DFT results

crystal  space group  functional  remark  theoretical gap between occupied and unoccupied bands at the sampled k-points (may overestimate the band gap, reported as 0 below 0.1 eV) [eV]
Mg3Eu4Ga2Sn3  P63/mmc  PBE+U  -  0.00
TbPbCr3O7  Cmm2  PBE+U  4f levels left out  0.65
KNaCoF5  C2/m  PBE+U  -  2.31
NaV4Cr3O12  P1  r²SCAN  -  0.00